crystal, space group, system, functional, mean Hubbard parameter U from linear-response calculations [eV], mean linear-response V (metal–ligand) [eV], d-projected weight at the valence-band maximum (VBM) within PBEsol+U+V [%]
orthorhombic iron(III) antimonate, Cmmm, element: Fe, PBEsol+U+V, 6.39, 1.24, 8